We ran r²SCAN on a Zn atom (bonded to 3 O and 1 H; to 4 O without the defect; 1.69 Å from the defect) at an O vacancy with one H 2.4 Å away (charge -1; as H on metal; the missing O was bonded to 1 Ga and 2 Zn; the metals nearest to the vacant site are Zn at 1.5 Å, Ga at 1.6 Å, Zn at 1.6 Å, Zn at 3.5 Å and Ga at 3.6 Å) in reduced-density amorphous InGaZnO₄ (ρ = 5.24 g cm⁻³) (remark: not checked against measurements; a learned potential made the glass; metals trap two of the electrons, and in HSE06 such forms are almost never as stable as charge +1; without the cell's charged background, about 0.2 eV higher per unit of positive charge; with the core hole its sign may differ) and found that its initial-state Zn 1s core-level shift (CLS) from the mean Zn binding energy in the defect-free film is 0.02 eV and its initial-state Zn 1s core-level shift (CLS) from the same atom's binding energy in the pristine structure is 0.10 eV.
We ran r²SCAN on a Zn atom (neighbours O at 1.91, 1.98, 2.01 and 2.10 Å; nearest metal Zn at 2.71 Å; 2.88 Å from the defect) at interstitial H (charge +1; as a hydroxyl; nearest metals Zn at 2.4 Å, Zn at 2.5 Å, Zn at 2.5 Å, Zn at 2.6 Å and Zn at 2.8 Å) in a-GaZnO (Ga:Zn = 1:5) (remark: not checked against measurements; a learned potential made the glass; includes a lasting rearrangement of the glass; without the cell's charged background, about 0.2 eV higher per unit of positive charge; with the core hole its sign may differ) and found that its initial-state Zn 1s core-level shift (CLS) from the mean Zn binding energy in the defect-free film is 0.30 eV and its initial-state Zn 1s core-level shift (CLS) from the same atom's binding energy in the pristine structure is 0.51 eV.
When a Zn atom (bonded to 4 O; 3.48 Å from the defect) at an O vacancy (charge 0; the missing O was bonded to 1 Ga and 2 Zn; nearest metals Zn at 1.6 Å, Zn at 1.6 Å, Ga at 1.6 Å, Zn at 3.3 Å and Zn at 3.4 Å) in amorphous Ga-Zn oxide (Ga:Zn = 1:2) is calculated with r²SCAN (remark: not checked against measurements; a learned potential made the glass; with the core hole its sign may differ), the initial-state Zn 1s core-level shift (CLS) from the mean Zn binding energy in the defect-free film is 0.08 eV and the initial-state Zn 1s core-level shift (CLS) from the same atom's binding energy in the pristine structure is -0.28 eV.
When a Zn atom (bonded to 3 O and 1 H; to 4 O without the defect; 1.67 Å from the defect) at an O vacancy holding one H (charge +1; as H on metal; the missing O was bonded to 2 Ga and 1 Zn; nearest metals Ga at 1.5 Å, Ga at 2.1 Å, Zn at 2.3 Å, Ga at 3.3 Å and Ga at 3.4 Å) in a-GaZnO (Ga:Zn = 1:1) is calculated with r²SCAN (remark: not checked against measurements; a learned potential made the glass; without the cell's charged background, about 0.2 eV higher per unit of positive charge; with the core hole its sign may differ), the initial-state Zn 1s core-level shift (CLS) from the mean Zn binding energy in the defect-free film is 0.68 eV and the initial-state Zn 1s core-level shift (CLS) from the same atom's binding energy in the pristine structure is 0.65 eV.
When a Zn atom (bonded to 4 O; 3.68 Å from the defect) at an O vacancy holding one H (charge -1; as H on metal; the missing O was bonded to 1 In, 1 Ga and 1 Zn; nearest metals Ga at 1.8 Å, Zn at 2.5 Å, In at 2.6 Å, Zn at 3.0 Å and In at 3.5 Å) in amorphous InGaZnO_x (In/Ga/Zn molar ratio 4/2/3) is calculated with r²SCAN (remark: not checked against measurements; a learned potential made the glass; it may ionize in a larger cell; metals trap two of the electrons, and in HSE06 such forms are almost never as stable as charge +1; without the cell's charged background, about 0.2 eV higher per unit of positive charge; with the core hole its sign may differ), the initial-state Zn 1s core-level shift (CLS) from the mean Zn binding energy in the defect-free film is -0.33 eV and the initial-state Zn 1s core-level shift (CLS) from the same atom's binding energy in the pristine structure is -0.05 eV.
We ran r²SCAN on a Zn atom (neighbours O at 1.94, 2.03 and 2.05 Å; H at 1.64 Å; nearest metal Ga at 3.15 Å; 1.64 Å from the defect) at interstitial H (charge -1; as H on metal; nearest metals Zn at 1.6 Å, Ga at 1.9 Å, Ga at 3.0 Å, Ga at 3.1 Å and Ga at 3.2 Å) in amorphous InGaZnO_x (In/Ga/Zn molar ratio 1/2/1) (remark: not checked against measurements; a learned potential made the glass; usually not the lowest form at this charge; without the cell's charged background, about 0.2 eV higher per unit of positive charge; with the core hole its sign may differ) and found that its initial-state Zn 1s core-level shift (CLS) from the mean Zn binding energy in the defect-free film is 0.27 eV and its initial-state Zn 1s core-level shift (CLS) from the same atom's binding energy in the pristine structure is 0.18 eV.
When a Zn atom (bonded to 4 O; 3.83 Å from the defect) at an O vacancy (charge +2; the missing O was bonded to 2 In and 2 Zn; nearest metals Zn at 2.0 Å, In at 2.4 Å, Zn at 2.6 Å, In at 2.9 Å and Zn at 3.3 Å) in a-InZnO (In:Zn = 1:5) is calculated with r²SCAN (remark: not checked against measurements; a learned potential made the glass; without the cell's charged background, about 0.2 eV higher per unit of positive charge; with the core hole its sign may differ), the initial-state Zn 1s core-level shift (CLS) from the mean Zn binding energy in the defect-free film is 0.26 eV and the initial-state Zn 1s core-level shift (CLS) from the same atom's binding energy in the pristine structure is 0.49 eV.
We ran r²SCAN on a Zn atom (bonded to 4 O; 3.23 Å from the defect) at an O vacancy with one H 2.2 Å away (charge -1; as H on metal; the missing O was bonded to 2 In and 1 Zn; the metals nearest to the vacant site are In at 1.6 Å, In at 1.8 Å, Zn at 2.3 Å, In at 3.2 Å and In at 3.3 Å) in a-InZnO (In:Zn = 1:1) (remark: not checked against measurements; a learned potential made the glass; the structure isn't a minimum in HSE06; it may ionize in a larger cell; metals trap two of the electrons, and in HSE06 such forms are almost never as stable as charge +1; without the cell's charged background, about 0.2 eV higher per unit of positive charge; with the core hole its sign may differ) and found that its initial-state Zn 1s core-level shift (CLS) from the mean Zn binding energy in the defect-free film is 0.06 eV and its initial-state Zn 1s core-level shift (CLS) from the same atom's binding energy in the pristine structure is 0.16 eV.
When a Zn atom (bonded to 3 O; 3.65 Å from the defect) at an O vacancy holding one H (charge -1; as H on metal; the missing O was bonded to 2 In and 2 Zn; nearest metals Zn at 1.8 Å, Zn at 1.9 Å, In at 2.1 Å, In at 2.6 Å and Zn at 3.7 Å) in amorphous InGaZnO_x (In/Ga/Zn molar ratio 3/1/1) is calculated with r²SCAN (remark: not checked against measurements; a learned potential made the glass; it may ionize in a larger cell; metals trap two of the electrons, and in HSE06 such forms are almost never as stable as charge +1; without the cell's charged background, about 0.2 eV higher per unit of positive charge; with the core hole its sign may differ), the initial-state Zn 1s core-level shift (CLS) from the mean Zn binding energy in the defect-free film is 0.62 eV and the initial-state Zn 1s core-level shift (CLS) from the same atom's binding energy in the pristine structure is -0.34 eV.
We ran r²SCAN on a Zn atom (bonded to 5 O and 1 H; to 6 O without the defect; 1.98 Å from the defect) at interstitial H (charge -1; as H on metal; nearest metals In at 1.8 Å, Zn at 2.0 Å, Ga at 2.7 Å, In at 2.8 Å and Zn at 2.9 Å) in amorphous InGaZnO_x (In/Ga/Zn molar ratio 3/1/2) (remark: not checked against measurements; a learned potential made the glass; usually not the lowest form at this charge; includes a lasting rearrangement of the glass; without the cell's charged background, about 0.2 eV higher per unit of positive charge; with the core hole its sign may differ) and found that its initial-state Zn 1s core-level shift (CLS) from the mean Zn binding energy in the defect-free film is 0.16 eV and its initial-state Zn 1s core-level shift (CLS) from the same atom's binding energy in the pristine structure is 0.09 eV.
We ran r²SCAN on a Zn atom (bonded to 4 O; 2.95 Å from the defect) at interstitial H (charge -1; as a hydroxyl; nearest metals Ga at 2.3 Å, Ga at 2.3 Å, Zn at 3.0 Å, Ga at 3.0 Å and Ga at 3.1 Å) in a-GaZnO (Ga:Zn = 5:1) (remark: not checked against measurements; a learned potential made the glass; the structure isn't a minimum in HSE06; metals trap two of the electrons; without the cell's charged background, about 0.2 eV higher per unit of positive charge; with the core hole its sign may differ) and found that its initial-state Zn 1s core-level shift (CLS) from the mean Zn binding energy in the defect-free film is -0.36 eV and its initial-state Zn 1s core-level shift (CLS) from the same atom's binding energy in the pristine structure is -0.05 eV.
When a Zn atom (bonded to 3 O; to 4 O without the defect; 1.73 Å from the defect) at an O vacancy with one H 3.5 Å away (charge -1; as H on metal; the missing O was bonded to 2 In and 1 Zn; the metals nearest to the vacant site are In at 1.6 Å, Zn at 1.7 Å, Zn at 1.8 Å, In at 3.6 Å and Zn at 4.0 Å) in amorphous InGaZnO_x (In/Ga/Zn molar ratio 2/1/2) is calculated with r²SCAN (remark: not checked against measurements; a learned potential made the glass; metals trap two of the electrons, and in HSE06 such forms are almost never as stable as charge +1; without the cell's charged background, about 0.2 eV higher per unit of positive charge; with the core hole its sign may differ), the initial-state Zn 1s core-level shift (CLS) from the mean Zn binding energy in the defect-free film is 0.89 eV and the initial-state Zn 1s core-level shift (CLS) from the same atom's binding energy in the pristine structure is 0.96 eV.
When a Zn atom (bonded to 4 O; 3.22 Å from the defect) at an O vacancy with one H 3.1 Å away (charge -1; as H on metal; the missing O was bonded to 1 In, 1 Ga and 2 Zn; the metals nearest to the vacant site are In at 1.7 Å, In at 2.1 Å, Zn at 2.2 Å, Ga at 2.7 Å and Zn at 3.2 Å) in amorphous In-Ga-Zn oxide (In:Ga:Zn = 1:1:2) is calculated with r²SCAN (remark: not checked against measurements; a learned potential made the glass; metals trap two of the electrons, and in HSE06 such forms are almost never as stable as charge +1; includes a lasting rearrangement of the glass; without the cell's charged background, about 0.2 eV higher per unit of positive charge; with the core hole its sign may differ), the initial-state Zn 1s core-level shift (CLS) from the mean Zn binding energy in the defect-free film is -0.20 eV and the initial-state Zn 1s core-level shift (CLS) from the same atom's binding energy in the pristine structure is -0.05 eV.
When a Zn atom (bonded to 4 O; 3.35 Å from the defect) at interstitial H (charge -1; as a hydroxyl; nearest metals Ga at 2.4 Å, Zn at 2.7 Å, Ga at 2.8 Å, Ga at 3.0 Å and Ga at 3.0 Å) in a-GaZnO (Ga:Zn = 2:1) is calculated with r²SCAN (remark: not checked against measurements; a learned potential made the glass; metals trap two of the electrons; without the cell's charged background, about 0.2 eV higher per unit of positive charge; with the core hole its sign may differ), the initial-state Zn 1s core-level shift (CLS) from the mean Zn binding energy in the defect-free film is -0.47 eV and the initial-state Zn 1s core-level shift (CLS) from the same atom's binding energy in the pristine structure is -0.01 eV.
We ran r²SCAN on a Zn atom (bonded to 5 O; 3.53 Å from the defect) at interstitial H (charge -1; as a hydroxyl; nearest metals Ga at 2.5 Å, Ga at 2.5 Å, In at 2.6 Å, In at 2.7 Å and In at 2.8 Å) in amorphous In-Ga-Zn oxide (In:Ga:Zn = 4:1:1) (remark: not checked against measurements; a learned potential made the glass; the structure isn't a minimum in HSE06; metals trap two of the electrons, and in HSE06 such forms are almost never as stable as charge +1; without the cell's charged background, about 0.2 eV higher per unit of positive charge; with the core hole its sign may differ) and found that its initial-state Zn 1s core-level shift (CLS) from the mean Zn binding energy in the defect-free film is 0.17 eV and its initial-state Zn 1s core-level shift (CLS) from the same atom's binding energy in the pristine structure is 0.14 eV.
We ran r²SCAN on a Zn atom (bonded to 4 O; 3.88 Å from the defect) at an O vacancy with one H 4.2 Å away (charge -1; as H on metal; the missing O was bonded to 1 Ga and 3 Zn; the metals nearest to the vacant site are Zn at 1.4 Å, Zn at 1.4 Å, Zn at 1.6 Å, Zn at 3.4 Å and Zn at 3.4 Å) in amorphous InGaZnO_x (In/Ga/Zn molar ratio 1/3/6) (remark: not checked against measurements; a learned potential made the glass; metals trap two of the electrons, and in HSE06 such forms are almost never as stable as charge +1; without the cell's charged background, about 0.2 eV higher per unit of positive charge; with the core hole its sign may differ) and found that its initial-state Zn 1s core-level shift (CLS) from the mean Zn binding energy in the defect-free film is -0.25 eV and its initial-state Zn 1s core-level shift (CLS) from the same atom's binding energy in the pristine structure is -0.13 eV.